* Y₇Cu₃Te₁₂ [P1]: r²SCAN+rVV10 modulus of elasticity in shear 23 GPa, Young's modulus of elasticity 58 GPa
* MgPt₂Al(221) [Fm3̄m]: DFT (r2SCAN) E_surf 1.34 J/m²
* Ag4SnGe3P4H12I8Br4 [P1]: hybrid DFT (HSE06) HSE06 hole complexity factor 2.9, HSE06 hole effective mass along the lightest direction 0.17 mₑ, largest eigenvalue of the HSE06 hole effective mass tensor 35.16 mₑ, minimum vertical separation between the two highest valence bands near the VBM (HSE06) 0.23 eV, assured Nv*K* for holes (HSE06) 2.9, assured DOS mass md* for holes from HSE06 0.78 mₑ
* Fe₁₀Si₃Te₃ [P2₁/m]: a learned potential, on slabs that it relaxed and DFT didn't Wulff-averaged surface energy from slabs optimized by a machine learning interatomic potential without DFT relaxation 0.73 J/m², percentage area of the dominant form in the equilibrium habit, from slabs optimised with a machine-learned interatomic potential and not DFT 34 %, flatness of the Wulff polyhedron based on surface slabs relaxed only with a machine-learned force field 1.36, elongation of the equilibrium crystal shape from slabs relaxed with a machine-learned potential rather than DFT 1.78, Wulff shape sphericity (MLIP-relaxed slabs, no DFT relaxation) 0.84
* Pt₅Ga₃(111) [Cmmm]: DFT (r2SCAN) work function 4.87 eV
* CaIr₂B₂(111) [Fddd]: r²SCAN+rVV10 E_surf 1.78 J/m²
* TiNiZn2 [Fm-3m]: DFT (r2SCAN) bulk modulus 147 GPa
* BiScSe3 [Pnma]: r²SCAN+rVV10 modulus of elasticity in shear 20 GPa, Young's modulus of elasticity 51 GPa
* Sc₂ZrTi₂N₅ [R3̄m]: DFT (PBEsol) bulk modulus 256 GPa
* chalcopyrite Ga₂AsP: DFT (r2SCAN) bulk modulus 80 GPa
* Fe₅Al₄ [I4/mmm]: DFT (r2SCAN) mass density 5.53 g/cm3, decomposition energy (negative if stable) 71 meV atom⁻¹, cohesive energy 4.36 eV/atom, density of states at the Fermi energy 0.49 per eV per atom
* Mg2Ni3Cu [R-3m], (20-25) surface, no spin: DFT (r2SCAN) work function 3.95 eV